Calculated properties

Ru at the Y position (Ru_Y) in rhombohedral yttrium oxyfluoride was studied in DD-RSH-CAM (remark: a further charge may be stable), where its most positive stable charge state equals 3 e and its minimum stable charge state equals -3 e.
Within r²SCAN+rVV10, the etch step (*Si)SiF3 + H2O2(g) → *Si(OH) + SiF3(OH)(g) (H2O2 breaking the last Si-Si back bond; once the site has reacted with 2 HF) on Si(100)-(2×1), with one H on each dimer atom (1.18 nm² cell) is found to have a Si-O distance of the newly formed bond in the product of 1.67 Å.
Within HSE06 on r²SCAN geometries, the F-43m SiGe host with boron incorporated at 3.7% of the silicon lattice positions (8.7×10²⁰ cm⁻³) (ordered alloy phase, periodic dopants in the neutral charge state, undoped r2SCAN lattice vectors, spin-orbit effects omitted) (remark: not checked against measurements) is found to have a Fermi level position below the valence band maximum of the undoped host at the same hole concentration with a jellium background of 0.334 eV.
Within optB88-vdW//rev-vdW-DF2, the reaction H2* → 2 H* on Rh(111) precovered with 1.3 (Cp) per nm² (1.57 nm² cell) (remark: the same calculation in rev-vdW-DF2 missed its lab check on clean surfaces' barriers; it may split as it lands) is found to have an activation energy from the adsorbed reactant of 0.01 eV.
An oxygen divacancy (V_O–V_O) in beta-gallium oxide in C2/m (first O site 3-coordinate by Ga, mean 1.91 Å, second O site 3-coordinate by Ga, mean 1.87 Å, spin-only moments 0 μB (charge +2) and 1 μB (charge +1)) was studied in HSE06 hybrid DFT (remark: one charge is never the lowest (negative U); the host also self-traps holes; such barriers missed their lab check, and real ones can be far lower), where its classical hole capture barrier at charge +1 from the configuration coordinate diagram equals 1.24 eV.
a free-standing (110) film of 4 cation layers cut from rutile (P42/mnm) TiO2 (2×1 cell, with 1 NH3 taken up on each face per 38 Å² cell) was studied in r²SCAN+rVV10 (remark: not checked against measurements), where its bulk-referenced out-of-plane strain between cation planes 1 and 2 (labeled from the surface, two-face average) equals 0.3 % and its bulk-referenced out-of-plane strain between cation planes 2 and 3 (labeled from the surface, two-face average) equals 2.9 %.
the unimolecular decomposition of OsOF4(g) to OsOF3(g) and F(g) was studied in r²SCAN-D4//ωB97X-D3(BJ) (remark: not checked against measurements), where its energy required to break the bond at T = 0 K equals 3.83 eV.
Within HSE06 (relaxed in HSE06), N on O's site in amorphous InGaZnO4 (cooled at 270 K/ps) (at an O site originally bonded to Zn at 1.87 Å, Zn at 1.98 Å, In at 2.08 Å, In at 2.22 Å, Fermi level at the conduction band minimum, against ½N2 and ½O2) (remark: a learned potential made the glass; not checked against measurements, and a related check on crystals missed; one site in one model; includes a lasting rearrangement of the glass) is found to have a defect formation energy, q = +1 of 5.38 eV.
Lu/Ta co-substituted Hf0.5Zr0.5O2 (monoclinic, P21/c) with cation fractions of 6.25% and 6.25%, respectively (unstressed, disorder represented by a single Hf14Zr14Lu2Ta2O64 quasirandom cell) was studied in r²SCAN+rVV10, where its effective coordination number of Lu equals 6.7, its mean bond length around Lu equals 2.218 Å, its effective coordination number of Hf equals 6.7, its mean bond length around Hf equals 2.127 Å, its effective coordination number of Zr equals 6.7 and its mean bond length around Zr equals 2.140 Å.
Within HSE06 on r²SCAN+rVV10 geometries, polar orthorhombic (Pca21) ZrO2 with Lu on 3.12% of the cation sites and Ta on 3.12% of the cation sites (no applied stress, Zr30LuTaO64 quasirandom supercell (one configuration), homogeneous reversal via polar-spacer layer interchange) (remark: not checked against measurements; the band's highest image may be no saddle; may be too low, as this method's own top may lie elsewhere; another path to the same state is lower) is found to have a ferroelectric switching energy barrier of 35.5 meV per formula unit.
Within ωB97X-D3(BJ), gaseous SiF2(OH) (name: difluoro(hydroxo)silicon) is found to have a Hirshfeld charge q(Si) of 0.50 e, a partial charge per F atom (Hirshfeld) of -0.19 e, a Hirshfeld charge on the hydroxyl group of -0.11 e, a Hirshfeld Nα − Nβ for the Si atom of 0.76, an integrated spin density on each F atom (Hirshfeld partitioning) of 0.07 and a Hirshfeld ρs(OH ligand) of 0.11.
CH3CH(CH3)CH3 adsorbed on N-terminated ε-TaN(10-11) was studied in RPBE//rev-vdW-DF2 (remark: the same calculation in rev-vdW-DF2 missed its lab check), where its E_ads (negative if bound) equals 0.03 eV and its E_form using CH4 gas and H2 gas as references equals 2.40 eV.
Ce at the Al position (Ce_Al) in alpha-alumina in R-3c was studied in DD-RSH-CAM (remark: less sure for a partly filled d or f shell; the host's gap may be too wide; not checked against measurements), where its transition level ε(+1/0) measured from the VBM equals 5.13 eV and its transition level ε(+1/0) measured down from the CBM equals 4.85 eV.
Cl at the Σ7 (321)[-111] symmetric tilt grain boundary in fcc Cu (one solute atom per 0.96 nm²) was studied in RPBE (remark: the same calculation in r2SCAN missed its lab check), where its energy change on moving the solute from a substitutional site in bulk Cu to the most stable segregation site equals -0.85 eV.
sulfur interstitial embedded in the layer of an unsupported 2H-WS2 monolayer was studied in r²SCAN+rVV10 (remark: the same atoms are lower as another defect; such values missed their lab check), where its transition level ε(0/-1) measured from the VBM equals 2.12 eV, its transition level ε(0/-1) measured down from the CBM equals -0.15 eV, its CTL (0/-1) w.r.t. vacuum equals -3.83 eV, its transition level ε(-1/-2) measured from the VBM equals 2.36 eV, its transition level ε(-1/-2) measured down from the CBM equals -0.39 eV and its CTL (-1/-2) w.r.t. vacuum equals -3.59 eV.
Within PBE0-D3(BJ)//ωB97X-D3(BJ), gaseous CHI (name: iodomethylene) (remark: a ground state's spin is unsure) is found to have a singlet-to-triplet electronic energy change of -0.13 eV.